Relaxed structures from a DFT study of an ordered monolayer of the thiol C7H8S (R-SH → RS* + ½ H2, R = benzyl) on bare Rh(111)

They can include metastable forms, forms that only their symmetry keeps from distorting, and reference structures, such as a clean host or a free molecule. Many lattices were held, and may come from another functional. Learned potentials proposed many of the starting structures, and made any amorphous part.

A slab (14 C, 14 H, 28 Rh and 2 S atoms), relaxed in rev-vdW-DF2 with the first 14 atoms held:
58
Lattice="-6.6964 -6.9591 0 4.0178 -2.3197 0 0 0 30" pbc="T T F"
Rh -2.678 -7.732 1
Rh -4.018 -5.413 1
Rh -1.339 -5.413 1
Rh -2.679 -3.093 1
Rh 0 -3.093 1
Rh 2.679 -3.093 1
Rh 1.339 -0.773 1
Rh -5.357 -6.186 3.187
Rh -2.678 -6.186 3.187
Rh 0 -6.186 3.187
Rh -1.339 -3.866 3.187
Rh 1.339 -3.866 3.187
Rh 0 -1.546 3.187
Rh 2.679 -1.546 3.187
Rh -1.338 -6.961 5.348
Rh 1.347 -2.311 5.349
Rh -6.69 -6.959 5.375
Rh -4.018 -6.952 5.385
Rh -2.671 -4.644 5.369
Rh -0.002 -4.637 5.358
Rh -1.34 -2.312 5.361
Rh -2.676 -7.737 7.499
Rh -2.642 -3.092 7.499
Rh -0.031 -3.099 7.528
Rh -4.013 -5.413 7.622
Rh -1.336 -5.406 7.609
Rh 2.661 -3.107 7.618
Rh 1.333 -0.779 7.614
S -0.74 -6.585 9.475
S 1.74 -2.085 9.461
H -2.718 -8.301 10
H -2.532 -3.348 10.035
C -3.67 -8.186 10.547
C 0.493 -5.655 10.523
H 0.132 -4.611 10.501
H -3.95 -7.121 10.558
H -0.2 -1.422 11.263
C -3.46 -3.863 11.93
C 3.106 -1.808 11.92
H -1.546 -6.671 12.105
H -1.342 -3.501 12.078
C -0.464 -0.801 12.127
C -0.581 -6.627 12.617
C -2.239 -3.822 12.614
H -4.263 -6.955 12.88
C -3.913 -7.978 13.031
C -0.324 -1.302 13.419
H 0.071 -2.309 13.568
C -0.5 -6.992 13.961
C -2.161 -4.163 13.964
C -3.787 -8.486 14.325
H -1.401 -7.335 14.476
H -1.2 -4.12 14.481
C 3.367 -2.83 14.523
C -3.303 -4.589 14.643
H -4.054 -7.856 15.178
H -0.539 -0.91 15.534
H -3.242 -4.867 15.699

A slab (14 C, 14 H, 28 Rh and 2 S atoms), relaxed in rev-vdW-DF2 with the first 14 atoms held:
58
Lattice="-6.6964 -6.9591 0 4.0178 -2.3197 0 0 0 30" pbc="T T F"
Rh -2.678 -7.732 1
Rh -4.018 -5.413 1
Rh -1.339 -5.413 1
Rh -2.679 -3.093 1
Rh 0 -3.093 1
Rh 2.679 -3.093 1
Rh 1.339 -0.773 1
Rh -5.357 -6.186 3.187
Rh -2.678 -6.186 3.187
Rh 0 -6.186 3.187
Rh -1.339 -3.866 3.187
Rh 1.339 -3.866 3.187
Rh 0 -1.546 3.187
Rh 2.679 -1.546 3.187
Rh -4.011 -6.953 5.34
Rh -6.686 -6.956 5.353
Rh -1.338 -6.943 5.384
Rh -2.679 -4.639 5.387
Rh 0.006 -4.646 5.373
Rh -1.347 -2.322 5.351
Rh 1.337 -2.317 5.353
Rh -2.685 -7.744 7.506
Rh 0.041 -3.074 7.494
Rh 2.676 -3.1 7.514
Rh -4.051 -5.41 7.602
Rh -1.34 -5.396 7.634
Rh -2.678 -3.085 7.626
Rh 1.325 -0.802 7.596
S -4.452 -6.762 9.417
S -2.001 -4.212 9.523
H 0.323 -3.53 9.907
H -0.836 -2.196 10.229
H -2.654 -9.046 10.364
C -0.632 -3.264 10.406
H -1.845 -7.472 10.608
C -5.736 -6.242 10.689
H 1.897 -1.732 11.53
H 0.109 -5.613 11.605
C -0.607 -3.586 11.866
C -5.316 -6.66 12.066
C -4.876 -7.963 12.345
C -0.183 -4.841 12.326
H -1.303 -1.632 12.44
C -0.967 -2.607 12.801
H -1.767 -7.055 12.917
C -5.419 -5.744 13.121
C 2.15 -1.375 13.646
C -0.095 -5.093 13.695
H 2.497 -2.388 13.854
H 0.277 -6.059 14.038
C -0.884 -2.861 14.169
C -5.097 -6.119 14.426
C -0.442 -4.105 14.619
C -4.658 -7.416 14.692
H -1.159 -2.084 14.886
H -1.182 -7.714 15.238
H -4.397 -7.714 15.711
H -0.357 -4.305 15.691

A slab (14 C, 14 H, 28 Rh and 2 S atoms), relaxed in rev-vdW-DF2 with the first 14 atoms held:
58
Lattice="-6.6964 -6.9591 0 4.0178 -2.3197 0 0 0 30" pbc="T T F"
Rh -2.678 -7.732 1
Rh -4.018 -5.413 1
Rh -1.339 -5.413 1
Rh -2.679 -3.093 1
Rh 0 -3.093 1
Rh 2.679 -3.093 1
Rh 1.339 -0.773 1
Rh -5.357 -6.186 3.187
Rh -2.678 -6.186 3.187
Rh 0 -6.186 3.187
Rh -1.339 -3.866 3.187
Rh 1.339 -3.866 3.187
Rh 0 -1.546 3.187
Rh 2.679 -1.546 3.187
Rh -4.013 -6.955 5.343
Rh -1.336 -6.952 5.347
Rh -2.684 -9.269 5.363
Rh -2.678 -4.622 5.371
Rh -0.004 -4.637 5.389
Rh -1.334 -2.322 5.374
Rh 1.329 -2.32 5.351
Rh -4.032 -5.418 7.479
Rh 2.722 -3.073 7.501
Rh 1.334 -0.774 7.511
Rh -2.698 -7.752 7.617
Rh -1.374 -5.419 7.61
Rh -2.675 -3.084 7.62
Rh 0.004 -3.093 7.626
S -2.089 -6.58 9.488
S 0.722 -4.227 9.508
H 2.995 -3.299 9.704
H -4.423 -6.203 10.014
H -3.43 -4.731 10.235
C 2.082 -3.244 10.349
C -3.488 -5.814 10.443
H 1.733 -2.199 10.351
H -1.135 -3.431 11.194
C 2.388 -3.716 11.737
C -3.445 -6.076 11.921
H -5.57 -6.482 12.016
C -1.204 -2.704 12.009
H -1.327 -5.73 12.157
C -4.642 -6.375 12.588
H 1.958 -1.787 12.595
C -2.272 -5.935 12.67
C 2.3 -2.802 12.795
C -0.841 -3.067 13.305
H -0.456 -4.069 13.499
C -4.669 -6.506 13.977
C -2.297 -6.069 14.058
C 2.635 -3.174 14.096
C -0.935 -2.151 14.355
H -5.615 -6.729 14.474
H -1.372 -5.965 14.63
C -3.496 -6.348 14.717
H 2.544 -2.443 14.904
H -0.648 -2.447 15.367
H -3.515 -6.445 15.805

A slab (14 C, 14 H, 32 Rh and 2 S atoms), relaxed in rev-vdW-DF2 with the first 16 atoms held:
62
Lattice="-8.0357 4.6394 0 -2.6785 -4.6394 0 0 0 30" pbc="T T F"
Rh -2.679 -3.093 1
Rh -6.696 -0.773 1
Rh -4.018 -0.773 1
Rh -1.339 -0.773 1
Rh -8.036 1.546 1
Rh -5.357 1.546 1
Rh -2.679 1.546 1
Rh -6.696 3.866 1
Rh -5.357 -1.546 3.187
Rh -2.679 -1.547 3.187
Rh -9.375 0.773 3.187
Rh -6.696 0.773 3.187
Rh -4.018 0.773 3.187
Rh -1.339 0.773 3.187
Rh -8.036 3.093 3.187
Rh -5.357 3.093 3.187
Rh -4.014 -2.316 5.365
Rh -8.037 -0.005 5.365
Rh -5.353 0.002 5.358
Rh -2.667 -0.001 5.381
Rh -9.367 2.319 5.358
Rh -6.69 2.312 5.382
Rh -4.013 2.313 5.358
Rh -8.035 4.634 5.358
Rh -2.704 -3.108 7.536
Rh -9.351 -0.767 7.497
Rh -4.011 -0.797 7.496
Rh -6.696 -0.743 7.537
Rh -5.339 -3.085 7.604
Rh -1.326 -0.77 7.614
Rh -8.033 1.527 7.602
Rh -5.353 1.534 7.611
S -4.011 1.821 9.437
S -8.943 2.558 9.437
H -3.345 -0.469 9.997
H -6.632 3.13 10.004
H -3.893 -3.324 10.396
H -7.105 0.391 10.396
C -3.765 0.357 10.601
C -7.557 3.076 10.607
H -4.761 0.074 10.969
H -7.814 4.079 10.976
C -4.243 -3.366 11.436
C -7.245 0.711 11.436
C -2.859 0.798 11.709
C -7.484 2.069 11.713
H -2.404 -2.572 12.241
H -7.009 -1.28 12.237
C -3.41 -2.937 12.469
C -7.198 -0.227 12.467
C -3.305 0.772 13.039
C -7.687 2.464 13.044
H -4.315 0.413 13.259
H -7.884 3.517 13.266
C -3.86 -2.977 13.793
C -7.39 0.178 13.792
C -2.468 1.196 14.074
C -7.633 1.524 14.077
H -3.205 -2.639 14.6
H -7.354 -0.56 14.597
H -2.827 1.165 15.106
H -7.786 1.848 15.11

A slab (14 C, 14 H, 32 Rh and 2 S atoms), relaxed in rev-vdW-DF2 with the first 16 atoms held:
62
Lattice="-6.6964 2.3197 0 -1.3393 -6.9591 0 0 0 30" pbc="T T F"
Rh -4.018 -5.413 1
Rh -1.339 -5.413 1
Rh -5.357 -3.093 1
Rh -2.679 -3.093 1
Rh -6.696 -0.773 1
Rh -4.018 -0.773 1
Rh -1.339 -0.773 1
Rh -5.357 1.546 1
Rh -2.679 -6.186 3.187
Rh -6.696 -3.866 3.187
Rh -4.018 -3.866 3.187
Rh -1.339 -3.866 3.187
Rh -5.357 -1.546 3.187
Rh -2.679 -1.546 3.187
Rh -6.696 0.773 3.187
Rh -4.018 0.773 3.187
Rh -6.702 -2.317 5.344
Rh -2.684 0.002 5.346
Rh -1.341 -6.957 5.357
Rh -5.355 -4.642 5.358
Rh -2.679 -4.648 5.369
Rh -4.02 -2.317 5.358
Rh -1.338 -2.322 5.358
Rh -5.358 -0.008 5.368
Rh -5.328 -3.092 7.531
Rh -2.708 -3.093 7.495
Rh -1.311 -0.773 7.531
Rh -5.387 1.546 7.496
Rh -4.028 -5.396 7.609
Rh -1.326 -5.422 7.592
Rh -6.706 -0.755 7.604
Rh -4.004 -0.783 7.596
S -7.064 -2.104 9.402
S -3.071 0.224 9.415
H -2.401 -3.218 10.073
H -5.109 1.436 10.07
C -1.684 -3.842 10.636
C -4.389 0.822 10.641
H -5.22 -3.474 10.771
H -2.182 -4.774 10.947
H -1.327 -1.162 10.891
H -4.887 -0.104 10.971
C -4.886 -4.006 11.667
C -0.937 -1.718 11.75
C -5.076 -5.393 11.755
C -1.039 -3.117 11.767
H -4.159 -2.224 12.633
C -4.288 -3.306 12.714
C -0.362 -1.037 12.823
H -0.308 0.054 12.804
H -7.274 -2.592 12.882
C -7.216 -1.5 12.865
C -3.284 0.895 12.901
H -3.417 -0.188 12.978
C -4.019 -5.364 13.945
C -3.855 -3.979 13.858
C -6.633 -0.819 13.934
C -6.56 0.577 13.92
H -3.376 -3.428 14.671
H -3.675 -5.904 14.832
H -6.236 -1.383 14.783
H -6.103 1.112 14.756

A slab (14 C, 14 H, 32 Rh and 2 S atoms), relaxed in rev-vdW-DF2 with the first 16 atoms held:
62
Lattice="-5.3571 -9.2788 0 4.0178 -2.3197 0 0 0 30" pbc="T T F"
Rh -1.339 -10.052 1
Rh -2.679 -7.732 1
Rh 0 -7.732 1
Rh -1.339 -5.413 1
Rh 1.339 -5.413 1
Rh 0 -3.093 1
Rh 2.679 -3.093 1
Rh 1.339 -0.773 1
Rh -4.018 -8.505 3.187
Rh -1.339 -8.505 3.187
Rh -2.679 -6.186 3.187
Rh 0 -6.186 3.187
Rh -1.339 -3.866 3.187
Rh 1.339 -3.866 3.187
Rh 0 -1.546 3.187
Rh 2.679 -1.546 3.187
Rh -0.001 -4.636 5.346
Rh 1.349 -2.309 5.344
Rh -5.356 -9.277 5.373
Rh -2.676 -9.277 5.382
Rh -4.014 -6.962 5.352
Rh -1.332 -6.971 5.38
Rh -2.678 -4.641 5.354
Rh -1.332 -2.307 5.37
Rh -1.338 -10.048 7.505
Rh -1.294 -5.397 7.499
Rh 1.342 -5.413 7.522
Rh -0.035 -3.111 7.525
Rh -4.029 -10.038 7.592
Rh -2.668 -7.74 7.604
Rh 0.024 -7.721 7.619
Rh 2.666 -3.105 7.605
S 1.625 -2.112 9.392
S -3.363 -6.619 9.466
H -1.102 -5.613 9.785
H -1.895 -9.966 10.151
H -1.539 -3.281 10.157
C -1.91 -5.954 10.468
C -2.526 -10.72 10.651
H 3.478 -2.301 10.899
H -1.542 -6.839 11.012
C 1.91 -5.845 11.064
C -2.372 -4.866 11.374
H 1.689 -3.79 11.658
H 0.374 -2.091 11.821
C -3.185 -10.158 11.881
C 1.468 -4.827 11.909
H -1.535 -8.812 12.235
C 0.942 -1.339 12.376
C 0.927 -7.485 12.542
C -2.498 -9.174 12.608
H -3.288 -6.211 12.794
C 0.747 -5.128 13.066
C 0.48 -6.464 13.382
C 0.417 -0.834 13.569
H 0.391 -4.323 13.715
C -3.014 -8.681 13.807
H -0.551 -1.195 13.926
C -4.238 -9.147 14.293
H -0.079 -6.71 14.289
H -2.454 -7.925 14.366
H -4.65 -8.752 15.224

A slab (7 C, 7 H, 20 Rh and 1 S atoms), relaxed in rev-vdW-DF2 with the first 10 atoms held:
35
Lattice="-5.3571 -4.6394 0 4.0178 -2.3197 0 0 0 30" pbc="T T F"
Rh -1.339 -5.413 1
Rh -2.679 -3.093 1
Rh 0 -3.093 1
Rh 2.679 -3.093 1
Rh 1.339 -0.773 1
Rh -4.018 -3.866 3.187
Rh -1.339 -3.866 3.187
Rh 1.339 -3.866 3.187
Rh 0 -1.547 3.187
Rh 2.679 -1.547 3.187
Rh -0.005 -4.651 5.369
Rh -5.351 -4.64 5.376
Rh -2.68 -4.648 5.35
Rh -1.343 -2.32 5.351
Rh 1.339 -2.321 5.359
Rh -2.689 -3.062 7.529
Rh -0.005 -3.097 7.531
Rh 2.683 -3.132 7.51
Rh -1.333 -5.4 7.613
Rh 1.329 -0.786 7.611
S -2.69 -5.239 9.45
H 2.831 -3.041 9.85
H 0.489 -3.638 10.127
C 2.742 -2.157 10.515
C 0.442 -3.028 11.041
H -1.674 -6.692 11.079
C 1.538 -2.225 11.391
H -1.551 -3.678 11.543
C -0.696 -3.067 11.848
C 1.473 -1.468 12.572
H -3.029 -5.486 12.859
C -0.751 -2.311 13.022
C 0.339 -1.513 13.384
H -1.648 -2.33 13.646
H 0.302 -0.92 14.301

A slab (7 C, 7 H, 20 Rh and 1 S atoms), relaxed in rev-vdW-DF2 with the first 10 atoms held:
35
Lattice="-5.3571 -4.6394 0 4.0178 -2.3197 0 0 0 30" pbc="T T F"
Rh -1.339 -5.413 1
Rh -2.679 -3.093 1
Rh 0 -3.093 1
Rh 2.679 -3.093 1
Rh 1.339 -0.773 1
Rh -4.018 -3.866 3.187
Rh -1.339 -3.866 3.187
Rh 1.339 -3.866 3.187
Rh 0 -1.547 3.187
Rh 2.679 -1.547 3.187
Rh -0.002 -0.005 5.343
Rh -2.678 -4.646 5.368
Rh -0.003 -4.638 5.353
Rh -1.339 -2.318 5.36
Rh 1.346 -2.316 5.381
Rh -1.354 -5.378 7.549
Rh -2.673 -3.087 7.531
Rh -0.001 -3.121 7.513
Rh -4.017 -5.389 7.589
Rh 2.653 -3.107 7.615
S -0.016 -0.311 9.382
H -0.66 -4.06 10.11
H 1.001 -2.364 10.256
C 0.327 -1.634 10.727
C -1.269 -3.538 10.858
H -2.61 -5.184 11.086
C -0.893 -2.258 11.284
C -2.367 -4.177 11.427
H 0.863 -1.051 11.486
C -1.65 -1.62 12.281
C -3.114 -3.538 12.42
H 2.665 -2.943 12.627
C 1.263 -4.574 12.844
H -3.978 -4.032 12.873
H 0.676 -4.07 13.616

A slab (7 C, 7 H, 20 Rh and 1 S atoms), relaxed in rev-vdW-DF2 with the first 10 atoms held:
35
Lattice="-5.3571 -4.6394 0 4.0178 -2.3197 0 0 0 30" pbc="T T F"
Rh -1.339 -5.413 1
Rh -2.679 -3.093 1
Rh 0 -3.093 1
Rh 2.679 -3.093 1
Rh 1.339 -0.773 1
Rh -4.018 -3.866 3.187
Rh -1.339 -3.866 3.187
Rh 1.339 -3.866 3.187
Rh 0 -1.547 3.187
Rh 2.679 -1.547 3.187
Rh -2.685 -4.633 5.354
Rh -0.016 -4.639 5.367
Rh -1.348 -2.31 5.366
Rh 1.331 -2.317 5.351
Rh 4.014 -2.319 5.365
Rh -2.688 -3.057 7.528
Rh -0.036 -3.107 7.523
Rh -1.311 -5.396 7.613
Rh 2.662 -3.119 7.587
Rh 1.316 -0.768 7.561
S 2.794 -1.624 9.297
H -1.067 -2.668 10.291
H 0.424 -0.645 10.473
C 3.578 -2.409 10.865
C -1.661 -2.262 11.119
H -2.786 -4.076 11.387
H -1.453 -6.184 11.46
C 2.574 -3.261 11.547
C -2.622 -3.054 11.743
C 1.804 -2.753 12.606
C 0.646 -4.865 12.807
H 1.963 -1.722 12.941
C 0.85 -3.551 13.238
H -0.1 -5.49 13.307
H 0.256 -3.145 14.06
